First-principles data

* In3P2Sb (#119): PBEsol formation enthalpy -0.12 eV/atom